Simulation summary

MACE-MPA-0 (machine-learned potential) predicts that SrCu3SO3 (Pm) (remark: doubtful: the cell and its end members may not have kept one structure) has a mixing energy relative to SrCu3O4 and SrCu3S4 in the Cmmm structure of 94.72 meV/atom.